DFT results

At the Boltzmann equation in r²SCAN+U level, LaBi3Ni4O12 (space group P1) (remark: without scattering by spins) shows a lattice thermal conductivity anisotropy κ_max/κ_min at 300 K (r2SCAN+U, BTE) of 1.31, a lowest directional κ_L at 300 K (r2SCAN+U, phonon BTE) of 1.77 W/mK, a Tr(κ_ph)/3 at 300 K from the phonon Boltzmann equation at the r2SCAN+U level of 1.99 W/mK and a r2SCAN+U direction-averaged lattice thermal conductivity κ_L for 20 nm grains at 300 K of 1.22 W/mK.

According to Boltzmann equation in r²SCAN+U, KNaMnO2 (space group Cccm, orthorhombic) (remark: without scattering by spins) has a lattice thermal conductivity anisotropy κ_max/κ_min at 300 K (r2SCAN+U, BTE) of 1.44, a lowest directional κ_L at 300 K (r2SCAN+U, phonon BTE) of 1.43 W/mK and an average lattice thermal conductivity at 300 K (r2SCAN+U) of 1.65 W/mK.

According to Boltzmann equation in r²SCAN+U, α-iron(II) sulphate (remark: without scattering by spins) has a lattice thermal conductivity anisotropy κ_max/κ_min at 300 K (r2SCAN+U, BTE) of 1.38, a lowest directional κ_L at 300 K (r2SCAN+U, phonon BTE) of 4.97 W/mK and an average lattice thermal conductivity at 300 K (r2SCAN+U) of 5.59 W/mK.

According to Boltzmann equation in r²SCAN+U, popovite (Cu5O2(AsO4)2) (remark: without scattering by spins) has a lattice thermal conductivity anisotropy κ_max/κ_min at 300 K (r2SCAN+U, BTE) of 2.70, a lowest directional κ_L at 300 K (r2SCAN+U, phonon BTE) of 1.53 W/mK and an average lattice thermal conductivity at 300 K (r2SCAN+U) of 2.77 W/mK.

According to Boltzmann equation in r²SCAN+U, spinel zinc iron oxide (space group Fd-3m, cubic) (remark: without scattering by spins) has a lattice thermal conductivity anisotropy κ_max/κ_min at 300 K (r2SCAN+U, BTE) of 1.00, a lowest directional κ_L at 300 K (r2SCAN+U, phonon BTE) of 19.81 W/mK and an average lattice thermal conductivity at 300 K (r2SCAN+U) of 19.8 W/mK. In experiments on ZnFe2O4 (Fd-3m), the thermal conductivity is 0.04 W/(cm K) (ceramic, 300 K, sintered at 1300 C, longitudinal heat flow).

At the Boltzmann equation in r²SCAN+U level, Ga2VO4 (space group Imma, orthorhombic) (remark: without scattering by electrons or spins) shows a lattice thermal conductivity anisotropy κ_max/κ_min at 300 K (r2SCAN+U, BTE) of 1.12, a lowest directional κ_L at 300 K (r2SCAN+U, phonon BTE) of 22.84 W/mK, a Tr(κ_ph)/3 at 300 K from the phonon Boltzmann equation at the r2SCAN+U level of 23.81 W/mK and a r2SCAN+U direction-averaged lattice thermal conductivity κ_L for 50 nm grains at 300 K of 8.6 W/mK.

According to Boltzmann equation in r²SCAN+U, Ca2Mn3O8 (space group C2/m) (remark: without scattering by spins) has a lattice thermal conductivity anisotropy κ_max/κ_min at 300 K (r2SCAN+U, BTE) of 1.70, a lowest directional κ_L at 300 K (r2SCAN+U, phonon BTE) of 12.48 W/mK and an average lattice thermal conductivity at 300 K (r2SCAN+U) of 17.45 W/mK.

According to Boltzmann equation in r²SCAN+U, Ni2Te3O8 (space group C2/c) (remark: without scattering by spins) has a lattice thermal conductivity anisotropy κ_max/κ_min at 300 K (r2SCAN+U, BTE) of 1.28, a lowest directional κ_L at 300 K (r2SCAN+U, phonon BTE) of 3.34 W/mK and an average lattice thermal conductivity at 300 K (r2SCAN+U) of 3.70 W/mK.